Computed values

Crystal  Space group  System  Theory  Remark  Result
chlorine interstitial (Cl_i) in amorphous InGaZnO4  -  site where the -1 charge state is a chloride anion, Cl coordinated to one In at 2.50 Å and two Ga at 2.58 and 2.68 Å, EF at the conduction band edge, with respect to 1/2 Cl2  hybrid DFT (HSE06)  a learned potential made the glass; not checked against measurements; one site in one model; includes a lasting rearrangement of the glass  formation energy (charge -1) -0.63 eV
wurtzite CdS  -  Si_i  hybrid DFT (HSE06)  -  distance from the Si atom to its nearest neighbour, S (charge +2) 2.36 Å; distance from the Si atom to its nearest neighbour, S (charge 0) 2.23 Å
gas-phase dissociative electron attachment e⁻ + ZnH(SiMe3) → ZnH + SiMe3⁻  -  -  B2GP-PLYP-D3(BJ)//ωB97X-D3(BJ)  not checked against measurements  thermochemical threshold energy at 0 K 2.08 eV
clean Mo(110) surface  -  N atom (bonded to 2 C and Hf, and to Mo of the surface; one of 3 alike) of intact adsorbed HfCp(NMe2)3, θ = 0.89 nm⁻²  PBEsol ΔSCF on r2SCAN+rVV10 geometries  its lab check passed, but had no case like this  core-level N 1s binding energy (from the Fermi level, calibrated to one measured line) 399.05 eV
pseudomorphic tungsten on silver (100)  -  θ = 1 ML  r2SCAN+rVV10  -  work function 5.42 eV; shortest distance from the first layer to substrate Ag 2.85 Å; Bader charge per atom of the first layer 0.20 e; magnitude of the top layer's Hirshfeld spin moment per atom 0.00 μB; top layer's d-band centre relative to the Fermi level 0.06 eV
gas-phase dissociative ionization e⁻ + TiCpF2 → TiCpF + F⁺ + 2 e⁻  -  -  ωB97M-V//ωB97X-D3(BJ)  not checked against measurements  thermochemical threshold energy at 0 K 23.54 eV
(112) slab of tetragonal MoSi2 with one N atom substituted at the Mo site 3.1 Å below its Si-terminated surface  -  N displaced from the lattice site after relaxation  RPBE on rescaled rev-vdW-DF2 geometries  the same calculation in rev-vdW-DF2 missed its lab check on pure metals  substitution energy (N taken from gaseous NH3 minus 3/2 H2, Mo returned to solid Mo) 4.16 eV; segregation energy (from the like site 5.0 Å deep, negative if this site is favored) -1.16 eV
Ag in place of one Cu atom 2.5 Å below the Cu(110) surface  -  -  BEEF-vdW on rescaled rev-vdW-DF2 geometries  the same calculation in rev-vdW-DF2 missed its lab check on pure metals  substitution energy (Ag taken from solid Ag, Cu returned to solid Cu) 0.48 eV; segregation energy (from the like site 3.7 Å deep, negative if this site is favored) 0.03 eV
α-cristobalite SiO2(101) with a single-silanol density of 4.9 nm⁻²  -  band of the bend of OH bonded to Hf and Si (one mode per cell) at the reacting site after the step Hf-O-H* + ZrCl4 → Hf-O-ZrCl3* + HCl (earlier: HfCl4 binds at O-H and loses Cl as HCl, then H2O replaces the grafted group's Cl with OH, releasing HCl (three times)), cell area 1.6 nm²  DFT-PBEsol  not checked against measurements; the product may have lower forms; rough, from few k-points  infrared intensity (per cell, summed over both in-plane directions) 110 km/mol
clean Ru(0001) surface  -  F atom (in F3W; bonded to W) of the adsorbed product of the step WF4* → WF3* + F* (earlier: WF6 dissociates at its bond to F, then the fragment gives F to the face), θ = 0.99 nm⁻²  RPBE ΔSCF on r2SCAN+rVV10 geometries  its lab check passed, but had no case like this; the product may have lower forms  core-level F 1s binding energy (from the Fermi level, calibrated to one measured line) 683.61 eV
TiSi2  Fddd  Co on Si's site, rich limits set by the pure elements or spontaneous vacancies, ignoring other compounds  PBEsol on r2SCAN geometries  not checked against measurements  solution energy (Ti-rich, Co from bulk Co) 0.63 eV; solution energy (Si-rich, Co from bulk Co) 1.63 eV
aminated monoclinic HfO2(001), with 3.8 bridging NH2 and 3.8 bridging OH per nm²  -  band of the antisymmetric N-H stretch of NH2 bonded to two Hf (4 modes per cell), 1.1 nm² cell  r2SCAN+rVV10  -  mean length of the stretching bonds 1.014 Å; Cartesian force constant between the bond's two atoms (along the bond) 40.9 eV/Å²